We ran transition-state theory on optB88-vdW//r²SCAN+rVV10 on the reaction O-H* + Ru(tmm)(CO)3 → O-Ru(CO)3(tmm·H)* (Ru(tmm)(CO)3 = tricarbonyl(trimethylenemethane)ruthenium) at a full inhibitor layer of (dimethylamino)trimethylsilane (bound by SiMe3(NMe2) + H* → SiC3H9* + C2H7N; 3.9 per nm²), less one molecule per cell, on amorphous Ta2O5 with 4.7×10¹⁴ OH/cm² (1.27 nm² cell, gas at 10 Pa) (remark: not checked against measurements; one patch of a glass that a learned potential made; the slab has a lower form; with estimated vibrations) and found that its log10 of the rate constant from the adsorbed state in s⁻¹ at 250 °C is -3.9. We ran transition-state theory on optB88-vdW//r²SCAN+rVV10 on the reaction O-H* + Ru(C6H6)(chd) → O-Ru(chd)(C6H6·H)* (Ru(C6H6)(chd) = (benzene)(1,3-cyclohexadiene)ruthenium) on amorphous MoO3, OH coverage 4.1 nm⁻² (native MoOx model) (1.46 nm² cell, gas at 10 Pa) (remark: r2SCAN+rVV10 missed its lab check on sticking probabilities; a lower path may exist; from a constrained structure, not a true saddle; its electronic state is in doubt; one patch of a glass that a learned potential made; with estimated vibrations) and found that its log10 of the rate constant from the adsorbed state in s⁻¹ at 250 °C is -8.5. We ran transition-state theory on HSE06-D3(BJ)//r²SCAN+rVV10 on the reaction Ru(tmm)(CO)3 → Ru(tmm)(CO)2* + CO (Ru(tmm)(CO)3 = tricarbonyl(trimethylenemethane)ruthenium) at a full inhibitor layer of butyltrihydroxysilane (bound by Si(nBu)(OH)3 + H* → SiC4H11O2* + H2O; 2.8 per nm²), less one molecule per cell, on amorphous SiO2 with 4.1×10¹⁴ OH/cm² (1.45 nm² cell, gas at 10 Pa) (remark: not checked against measurements; one patch of a glass that a learned potential made; the slab has a lower form; with estimated vibrations) and found that its log10 of the rate constant from the adsorbed state in s⁻¹ at 250 °C is -5.0. When the reaction Ru(cymene)(chd) → Ru(cymene)* + chd* (Ru(cymene)(chd) = (1,3-cyclohexadiene)(p-cymene)ruthenium) at a full inhibitor layer of acetic acid (bound by AcOH → C2H3O2* + ½ H2; 7.6 per nm²), less one molecule per cell, on clean Ru(0001) surface (1.57 nm² cell, gas at 10 Pa) is calculated with transition-state theory on optB88-vdW//r²SCAN+rVV10 (remark: not checked against measurements; a surface atom is drawn up, over an unknown barrier; from a constrained structure, not a true saddle; its electronic state is in doubt; with estimated vibrations), the log10 of the rate constant from the adsorbed state in s⁻¹ at 250 °C is -53.7. We ran transition-state theory on optB88-vdW//r²SCAN+rVV10 on the reaction Hf(NEtMe)4 → Hf(NEtMe)3* + NEtMe* (Hf(NEtMe)4 = tetrakis(ethylmethylamido)hafnium) on pristine (100) surface of TiN (1.16 nm² cell, gas at 10 Pa) (remark: r2SCAN+rVV10 missed its lab check on sticking probabilities; crowded by its periodic images; with estimated vibrations) and found that its log10 of the rate constant from the adsorbed state in s⁻¹ at 250 °C is 0.8. We ran transition-state theory on ωB97M-V//r²SCAN+rVV10 on the reaction HfCl4 → HfCl3* + Cl* at a full inhibitor layer of 2,2,6,6-tetramethyl-3,5-heptanedione (enol) (bound by Hthd + OH* → C11H19O2* + H2O; 1.7 per nm²), less one molecule per cell, on amorphous HfO2 with 6.7×10¹⁴ OH/cm² (1.19 nm² cell, gas at 10 Pa) (remark: not checked against measurements; one patch of a glass that a learned potential made; with estimated vibrations) and found that its log10 of the rate constant from the adsorbed state in s⁻¹ at 250 °C is 7.8. When the reaction Hf(NMe2)4 → Hf(NMe2)3* + NMe2* (Hf(NMe2)4 = tetrakis(dimethylamido)hafnium) at a full inhibitor layer of iodoethane (bound by EtI → C2H4* + I* + ½ H2; 2.7 per nm²), less one molecule per cell, on clean W(110) surface (1.48 nm² cell, gas at 10 Pa) is calculated with transition-state theory on rev-vdW-DF2//r²SCAN+rVV10 (remark: not checked against measurements; from a constrained structure, not a true saddle; the inhibitors move aside, over an unknown barrier; the reference layer relaxed to a lower form; with estimated vibrations), the log10 of the rate constant from the adsorbed state in s⁻¹ at 250 °C is -0.4. We ran transition-state theory on HSE06-D3(BJ)//r²SCAN+rVV10 on the reaction Si-H* + Ru(tmm)(CO)3 → Si-Ru(CO)3(tmm·H)* (Ru(tmm)(CO)3 = tricarbonyl(trimethylenemethane)ruthenium) on Si0.5Ge0.5(100)(2×1) at 1 ML H coverage (one H on each dimer atom) (1.22 nm² cell, gas at 10 Pa) (remark: r2SCAN+rVV10 missed its lab check on sticking probabilities; from a constrained structure, not a true saddle; one random arrangement of the alloy; with estimated vibrations) and found that its log10 of the rate constant from the adsorbed state in s⁻¹ at 250 °C is -4.9. We ran transition-state theory on optB88-vdW//r²SCAN+rVV10 on the reaction C3H9Si* + H2O → C3H10OSi + H* at a full inhibitor layer of (dimethylamino)trimethylsilane (bound by SiMe3(NMe2) + H* → SiC3H9* + C2H7N; 3.4 per nm²) on amorphous TiO2 with 4.1×10¹⁴ OH/cm² (1.46 nm² cell, gas at 10 Pa) (remark: r2SCAN+rVV10 missed its lab check on layers' densities and losses; one patch of a glass that a learned potential made; with estimated vibrations) and found that its log10 of the rate constant from the adsorbed state in s⁻¹ at 250 °C is 0.0. We ran transition-state theory on optB88-vdW//r²SCAN+rVV10 on the reaction [C2H5O]* + Mo(NtBu)2(NMe2)2 → NMe2* + [C2H5O]Mo(NtBu)2(NMe2) (Mo(NtBu)2(NMe2)2 = bis(tert-butylimido)bis(dimethylamido)molybdenum) at a full inhibitor layer of ethanol (bound by EtOH → C2H5O* + ½ H2; 5.9 per nm²), less one molecule per cell, on clean Mo(110) surface (1.54 nm² cell, gas at 10 Pa) (remark: not checked against measurements; a lower path may exist; an unconfirmed saddle; the reference layer relaxed to a lower form; with estimated vibrations) and found that its log10 of the rate constant from the adsorbed state in s⁻¹ at 250 °C is -16.5. When the reaction [C5H7O2]* + Ru(tmm)(CO)3 → [C5H7O2]Ru(tmm)(CO)2* + CO (Ru(tmm)(CO)3 = tricarbonyl(trimethylenemethane)ruthenium) at a full inhibitor layer of acetylacetone (enol) (bound by Hacac → C5H7O2* + ½ H2; 2.7 per nm²) on clean Co(0001) surface (1.47 nm² cell, gas at 10 Pa) is calculated with transition-state theory on rev-vdW-DF2//r²SCAN+rVV10 (remark: not checked against measurements; an unconfirmed saddle; with estimated vibrations), the log10 of the rate constant from the adsorbed state in s⁻¹ at 250 °C is -6.9. When the reaction Ta(NMe2)5 → Ta(NMe2)4* + NMe2* (Ta(NMe2)5 = pentakis(dimethylamido)tantalum) at a full inhibitor layer of acetic acid (bound by AcOH → C2H3O2* + ½ H2; 6.7 per nm²) on clean Cu(111) surface (1.48 nm² cell, gas at 10 Pa) is calculated with transition-state theory on optB88-vdW//r²SCAN+rVV10 (remark: not checked against measurements; a surface atom is drawn up, over an unknown barrier; from a constrained structure, not a true saddle; the inhibitors move aside, over an unknown barrier; with estimated vibrations), the log10 of the rate constant from the adsorbed state in s⁻¹ at 250 °C is -4.6.